Simulation summary

Crystal, Symmetry, Case, Functional, Result
Al6Ir3Rh, #156, "V_Al× defect (site 1 of 6), supercell of 30 atoms", HSE06, density of states within about 0.4 eV of the Fermi level 0.354 states/eV per atom
MgMn2Pd5, I4/mmm, "neutral Pd vacancy (next to 2 Mg, 4 Mn and 6 Pd), 32-atom cell", r2SCAN, density of states within about 0.4 eV of the Fermi level 0.319 states/eV per atom; net spin moment of the cell 0.065 μB; largest spin moment on one atom 4.241 μB